Computed values

| crystal | symmetry | case | method | remark | result |
|---|---|---|---|---|---|
| SnSi₅C₆ | R3 | uniaxially strained by -2% along [0001] | GGA-PBEsol | - | hole mass (harmonic mean over directions) 0.803 m_e; energy relative to the unstrained cell 6.813 meV/atom; uniaxial stress, positive in tension -9.747 GPa |
| Cu₂BiSbS₂Cl₄ | Amm2 | - | vdW-DF3-opt1 | doubtful | hole mass (harmonic mean over directions) 1.234 m_e |
| RbGeCl3 | Amm2 | - | GGA-PBEsol | - | hole mass (harmonic mean over directions) 0.089 m_e; energy relative to the R-3 structure -30.65 meV/atom |
| K₄Na₂SbBi | P6̄m2 | - | mTASK | - | hole mass (harmonic mean over directions) 0.975 m_e |
| C10H6Te2 | P-1 | -3.6% biaxial strain in the (001) plane, other dimensions held | r2SCAN+D4+SOC | - | hole mass (harmonic mean over directions) 1.720 m_e |
| YSeS | Cm | - | r2SCAN meta-GGA | - | hole mass (harmonic mean over directions) 0.865 m_e |
| GeSb₄S₇ | P3̄m1 | +1.5% (0001) biaxial strain | r2SCAN+rVV10 | - | hole mass (harmonic mean over directions) 0.399 m_e; energy relative to the unstrained cell 3.681 meV/atom; mean in-plane stress, positive in tension 1.697 GPa |
| Mg₂CdZnS₄ | P3m1 | - | DFT-LDA | - | hole mass (harmonic mean over directions) 0.521 m_e |
| CsPo | Pbam | +3% (001) biaxial strain | optB88-vdW | - | hole mass (harmonic mean over directions) 0.632 m_e |
| CuNCO | P2₁/m | -1.5% (001) biaxial strain | DFT-LDA | - | hole mass (harmonic mean over directions) 1.678 m_e |
| kesterite Cu2ZnSiS4 | I-4 | on the lattice of Cu2ZnGeS4 | TASK | - | hole mass (harmonic mean over directions) 1.925 m_e |
| C18H10F3NO6S4 | P-1 | - | DFT-LDA | doubtful | hole mass (harmonic mean over directions) 7.077 m_e |